Computed values

crystal; case; method; E_surf [J/m^2]
AlAs(110) surface; film 10.1 angstroms in thickness; MACE-MPA-0 (machine-learned potential); 0.66